First-principles data

At the DFT (PBEsol) level, C36 TaCo2 in P63/mmc shows a density of 13.55 g cm⁻³, a mean nearest-neighbor separation of 2.472 Å, an a-axis length of 4.698 Å, a c-axis lattice parameter of 15.32 Å and a mean distance between the tantalum site and the 16 closest atoms of 2.783 Å. Measurements on TaCo2 (P63/mmc) find a = 4.747, c = 15.47 Å (C36). Measurements on TaCo2 (α, MgZn2 type, P63/mmc) find a density of 12.73 g/cm³ (X-ray density, X-ray diffraction).